Computed values

BEEF-vdW run on MgAu3Zn4 (C2/m), (010) surface, 5.5 Å film finished: work function = 4.46 eV
DFT (LDA) run on Nb2CSe2, sheet finished: work function = 5.34 eV
DFT-PBEsol run on L10 PdCd(1 1 0), 10.6 Å film finished: work function = 4.32 eV
DFT-PBEsol run on SrIn2Bi(1 0 0) (Pmmn, orthorhombic), 7.3 Å film finished: work function = 2.77 eV
hybrid DFT (HSE06) run on Fe3Si4(0 1 0) (C2/m, monoclinic), 9.0 Å film finished: work function = 4.50 eV
DFT (r2SCAN) run on Fe5Pt4Ni(1 1 0) (Pmmm, orthorhombic), 6.5 Å film finished: work function = 4.95 eV
hybrid DFT (HSE06) run on BaPb3, (0001) film, about 14 Å thick, with In for the outermost Pb finished: work function = 3.10 eV
EV93 run on Ba2ZnAl2(0 1 0) (Immm, orthorhombic), 6.8 Å film finished: work function = 2.37 eV
MS1 run on BaLaNi2As2(11-20) (P-3m1, trigonal), 8.2 Å film finished: work function = 3.16 eV
HSE12 run on Co2Al3(10-11) (R-3m, rhombohedral), 7.1 Å film finished: work function = 4.18 eV
mBEEF run on Hf2PdGe2 (P4/mbm), (100) surface, 13.1 Å film finished: work function = 3.65 eV
rVV10 run on VSnPtS6 (Cm, monoclinic), sheet, 2 layers finished: work function = 6.05 eV
hybrid DFT (HSE06) run on PtNi2Cu3(11-20) (P-6m2, hexagonal), 5.2 Å film (remark: doubtful) finished: work function = 4.50 eV
DFT (r2SCAN) run on InSnBi(11-20) (P3m1, trigonal), 3.4 Å film finished: work function = 4.15 eV
hybrid DFT (HSE06) run on Nb8Ru, (101) film, about 9 Å thick ({310} on the underlying cubic axes), with Hf for the outermost Nb finished: work function = 3.30 eV
WC run on Cu2Al(0 0 1) (Cmcm, orthorhombic), 10.6 Å film finished: work function = 4.69 eV